Simulation summary

## SnSiGeC3 (#8)
PBE+SOC results
remark: doubtful: it includes the strain energy of another functional's geometry
E_f: 0.40 eV atom⁻¹

## Ge2Sb4SeTe7 (Cm)
rVV10 results
E_f: -0.13 eV atom⁻¹

## Sb2SeTe2 (#160)
PET-OMat-S+D3(BJ) (machine-learned potential) results
E_f: -0.16 eV atom⁻¹

## Fe2SbAsS2 (#2)
MACE-MPA-0 (machine-learned potential) results
E_f: -0.38 eV atom⁻¹

## NbLiO3 (#15)
DFT-LDA results
remark: doubtful: it includes the strain energy of another functional's geometry
E_f: -2.90 eV atom⁻¹
experimental value: NbLiO3 (hexagonal, R3c): formation enthalpy = -1365.2 kJ/mol, or -2.8299 eV/atom (298 K)

## AlIn4P5 (#160)
PET-MAD-S 1.6 (machine-learned potential) results
E_f: -0.43 eV atom⁻¹

## SnZrS4 (#12), two-dimensional (2D) nanosheet, 1 ML
PET-OMat-S (machine-learned potential) results
remark: doubtful: it includes the strain energy of another functional's geometry
E_f: -0.91 eV atom⁻¹

## Al2Ga2InAs5 (#8)
PET-MAD-S 1.6 (machine-learned potential) results
E_f: -0.49 eV atom⁻¹